Simulation summary

When a hydroxyl's O at interstitial H (charge +1) in amorphous InGaZnO_x (In/Ga/Zn molar ratio 1/2/1) is calculated with HSE06 on r2SCAN geometries (remark: such values missed their lab check; a learned potential made the glass; some sites include a lasting rearrangement of the glass), the average magnitude of C_Q = e²qQ/h for ¹⁷O over the 3 sites with a bonding environment of 2 In and 1 Zn is 5.93 MHz, the average magnitude of C_Q = e²qQ/h for ¹⁷O over the 5 sites with a bonding environment of 1 In and 1 Ga is 5.95 MHz and the size of the quadrupole coupling C_Q of ¹⁷O, mean over the 3 sites where it's bonded to 1 In, 1 Ga and 1 Zn is 5.27 MHz.
We ran HSE06 on r2SCAN geometries on a hydroxyl's O at an O vacancy holding two H (charge +2) in a-In-Zn-O (cation ratio In:Zn = 5:1) (remark: such values missed their lab check; a learned potential made the glass; some sites include a lasting rearrangement of the glass) and found that its ¹⁷O C_Q magnitude (mean of 7 sites) is 5.23 MHz, its smallest magnitude of C_Q = e²qQ/h for ¹⁷O among 7 sites is 3.56 MHz, its maximum magnitude of the ¹⁷O quadrupolar coupling constant C_Q over 7 sites is 6.14 MHz and its site-to-site variation in the absolute ¹⁷O quadrupole coupling constant C_Q (1σ, 7 sites) is 1.10 MHz.
When the O atom (of those within 4 Å) whose 1s level changes most at an O vacancy (charge +2) in amorphous InGaZnO4 of low density (5.24 g/cm³) is calculated with DFT-r2SCAN (remark: such values missed their lab check; a learned potential made the glass; some sites aren't minima in HSE06; most sites include a lasting rearrangement of the glass), the average magnitude of C_Q = e²qQ/h for ¹⁷O over the 4 sites with a bonding environment of 2 In and 1 Zn is 4.71 MHz.